Crystal, Space group, System, Functional, Result
Cr2N, P-31m, "(10-10) surface, ending in half a plane of Cr2N over Cr2N and Cr2N", r2SCAN, local magnetic moment of the topmost Cr atoms 2.32 μB
BiCuF6, #12, -, r2SCAN+rVV10, modulus of the Cu atomic spin moment with SO coupling 1.19 μB